DFT results

With HISS, we obtain for tetragonal AlGa₄N₅ (space group I4̄) a volume of 11.0 Å³ per atom.

Calculations on monoclinic Sn₂SrBaS₄ (space group P2/m) with PET-OMat-S (machine-learned potential) yield a volume of 28.2 Å³ per atom.

Calculations on monoclinic GaInSc₄N₆ (space group C2/m) with DFT (r2SCAN) yield a volume of 11.3 Å³ per atom.

With hybrid DFT (HSE06), we obtain for triclinic RuCa₄N₄ (space group P1̄) a volume of 15.2 Å³ per atom.

Calculations on Cu2CdSiSSe3 (space group Cm) (+1.6% uniaxial strain along [100]) with PET-MAD-S 1.6+D3(BJ) (machine-learned potential) yield a volume of 21.2 Å³ per atom.

With hybrid DFT (HSE06), we obtain for orthorhombic Pt₂LaSrGe₆ (space group Amm2) a volume of 20.3 Å³ per atom.

Calculations on Ta3CuAl2 (space group P2/m) with PET-OMat-S (machine-learned potential) yield a volume of 16.2 Å³ per atom.

With DFT (r2SCAN), we obtain for tetragonal Al₃GaNi₄ (space group P4/mmm) a volume of 11.8 Å³ per atom.

Calculations on CaMg2Se3 (space group P-3m1) with MACE-MPA-0+D3(BJ) (machine-learned potential) yield a volume of 21.6 Å³ per atom.

Calculations on cubic Hf₃SiC (space group Pm3̄m) with hybrid DFT (HSE06) yield a volume of 17.1 Å³ per atom.

Calculations on CoIrGe2 (space group Pmn21) (-2% uniaxial strain along [010]) with DFT (PBEsol) yield a volume of 14.2 Å³ per atom.

With DFT (PBEsol), we obtain for cubic PdHfGe (space group F4̄3m) a volume of 18.5 Å³ per atom.